## Ru2CoNiAl4(100) [I4/mmm], 8.3 Å thick
HSE06 hybrid DFT results
remark: doubtful: it includes the strain energy of another functional's geometry
surface energy σ: 2.33 J/m^2

## Ti(11-20) [R-3m], 4.3 Å thick
EAM (force field) results
surface energy σ: 1.53 J/m^2
measured: Ti (phase not stated): mean surface energy 1.7 J/m² (high temperature, printed temperature unit doubtful)

## ScAlO3 perovskite(100), 10.4 Å thick
HSE06 hybrid DFT results
surface energy σ: 1.70 J/m^2

## MoCoNi2Si5 [I-4m2], (100) surface, 7.5 Å film
HSE06 hybrid DFT results
remark: doubtful: it includes the strain energy of another functional's geometry
surface energy σ: 1.84 J/m^2

## Mg4Pt2PdAu(10-10) [R-3m], 6.5 Å thick
HSE06 hybrid DFT results
remark: doubtful: it includes the strain energy of another functional's geometry
surface energy σ: 1.28 J/m^2

## BaRh2In5(010) [Immm], 11.7 Å thick
DFT (PBEsol) results
surface energy σ: 0.95 J/m^2

## Ti8Si(100) [I4/mmm], 17.2 Å thick
DFT (PBEsol) results
surface energy σ: 2.15 J/m^2

## Ti3TaIn2C2(11-20) [P3m1], 4.7 Å thick
r2SCAN meta-GGA results
surface energy σ: 2.31 J/m^2

## CrRh2Te4(001) [C2/m], 11.8 Å thick
HSE06 hybrid DFT results
remark: doubtful: it includes the strain energy of another functional's geometry
surface energy σ: 1.20 J/m^2

## La2FeGe4(110) [Amm2], 7.6 Å thick
HSE06 hybrid DFT results
remark: doubtful: it includes the strain energy of another functional's geometry
surface energy σ: 1.04 J/m^2

## WMo2Al8(100) [C2/m], 9.0 Å thick
DFT (PBEsol) results
surface energy σ: 2.44 J/m^2

## CsAgTeS3(001) [P2_1/c], 4.1 Å thick
r2SCAN meta-GGA results
remark: doubtful: it includes the strain energy of another functional's geometry
surface energy σ: 0.24 J/m^2